VTiSi2 (Cmmm), at 4 GPa
functional: RPBE
volume: 13.7 Å³ per atom

VSi (Cmmm)
functional: PBE
density of states within about 0.2 eV of the Fermi level: 0.724 states/eV per atom
mean Fermi velocity: 4.471 10⁵ m/s